DFT results

crystal, space group, functional, remark, magnetic moment per atom [μ_B/atom]
BaPdBr₆, "R3̄, rhombohedral", rev-vdW-DF2, -, 0.00
YBi(AsO4)2, I-4m2, hybrid DFT (HSE06), -, 0.00
PbF₂, "P6₃mc, hexagonal", DFT-PBEsol, -, 0.00
SrAl₄O₇, "C2/c, monoclinic", r²SCAN+rVV10, -, 0.00
Mg₂CdMoO₆, "R3, rhombohedral", BEEF-vdW, -, 0.00
YNiO₃, "C2/m, monoclinic", r²SCAN+U, -, 0.20
SrHg2Tl, Fm-3m, DFT-PBEsol, -, 0.00
Li₂BiSeBr₃, "R3m, rhombohedral", r²SCAN+D4, -, 0.00
Na₂ZnCl₄, "Pnma, orthorhombic", r²SCAN+rVV10, -, 0.00
Mg₂PdGa, "P6₃/mmc, hexagonal", DFT-PBEsol, -, 0.00
ZnSeO₃, "Pnma, orthorhombic", DFT (r2SCAN), -, 0.00
Mo3CoB3, Cmcm, DFT (r2SCAN), -, 0.00
RbBiF₆, "R3̄, rhombohedral", DFT (r2SCAN), -, 0.00
LiLa₂O₂(PO₄), "C2, monoclinic", r²SCAN+rVV10, -, 0.00
Rb₃GaTe₃, "P6₃/m, hexagonal", DFT (r2SCAN), -, 0.00
HfTiH₃, "Cmme, orthorhombic", DFT-PBEsol, -, 0.00
LiClF₂, "R3̄m, rhombohedral", r²SCAN+rVV10, -, 0.00
SbF₃, "C222₁, orthorhombic", r²SCAN+rVV10, -, 0.00
TlBiTi₂O₆, "P4/mmm, tetragonal", r²SCAN+rVV10, -, 0.00
K2Ge3O7, C2/c, r²SCAN+rVV10, -, 0.00
Cs₂MnCrBr₆, "I4/mmm, tetragonal", r²SCAN+U+rVV10, -, 0.90
CdInGaSe4, I-4, r²SCAN+rVV10, -, 0.00
PClO₃, "P2₁, monoclinic", vdW-DF3-opt2, -, 0.00
Li₂CrF₅, "C2/m, monoclinic", r²SCAN+U, the magnetic order is undecided, 0.38
OsRhAs₂, "P2₁/m, monoclinic", DFT (r2SCAN), -, 0.00
LaOs₂Ge₂, "I4/mmm, tetragonal", DFT (r2SCAN), -, 0.00
LiBaVO₄, "Cc, monoclinic", DFT (r2SCAN), -, 0.00
Sr₆GaGe, "Pmm2, orthorhombic", DFT (r2SCAN), -, 0.00
TeCl2, C2, r²SCAN+D4, -, 0.00
Sb₂SeI, "P3̄m1, trigonal", r²SCAN+rVV10, -, 0.00
TmTl3, Pm-3m, DFT (r2SCAN), 4f moments left out, 0.00
YNi₄B, "P6/mmm, hexagonal", DFT (r2SCAN), -, 0.00